{"compound": "interstitial H near the Al₂O₃/In-terminated InP(001) interface", "system": "4.4 Å into the amorphous Al2O3 from interface 1, the upper cation-terminated (001) face of InP against Al2O3, bonded to 1 O at charge +1, bonded to 2 Al at charge -1", "method": "r²SCAN", "remark": "one site in one model; one charge is only metastable; its depth differs with its charge; the same calculation in HSE06 missed its lab check", "transition level above valence band of InP (+1/0) [eV]": 3.95, "transition level above valence band of InP (+1/-1) [eV]": 2.15}
{"compound": "the gas-phase silylation HfCl4 + Si2Cl6 → Hf(SiCl3)Cl3 + SiCl4", "method": "r2SCAN-D4//ωB97X-D3(BJ)", "remark": "not checked against measurements", "activation enthalpy at 298 K (from separated reactants, singlet path) [kJ/mol]": 188.0}
{"compound": "nitrided 4H-SiC(11-20)/SiO₂ stack", "system": "Si atom (bonded to 4 O at 1.60 to 1.64 Å; 5.2 Å from the defect's centre; 3.5 Å into the amorphous SiO2 from the interface) at interstitial H (charge +1; at the interface) in a stack", "method": "r2SCAN ΔSCF on HSE06 geometries", "remark": "atoms' shifts narrowly missed their lab check; one small model of the interface; the frozen core made Si's shifts 12% too large in test molecules", "core-level Si 2p binding-energy shift (relative to the same atom without the defect) [eV]": 0.35}
{"compound": "amorphous In-Ga-Zn oxide (In:Ga:Zn = 10:1:1)", "system": "Ga atom (bonded to 5 O; 3.27 Å from the defect) at an O vacancy with one H 2.6 Å away (charge -1; as H on metal; the missing O was bonded to 3 In; the metals nearest to the vacant site are In at 1.9 Å, In at 2.2 Å, In at 2.3 Å, In at 2.9 Å and Zn at 3.2 Å)", "method": "HSE06 on r2SCAN geometries", "remark": "such values missed their lab check; a learned potential made the glass; it may ionize in a larger cell; metals trap two of the electrons, and in HSE06 such forms are almost never as stable as charge +1", "quadrupole coupling C_Q of ⁷¹Ga [MHz]": -22.0}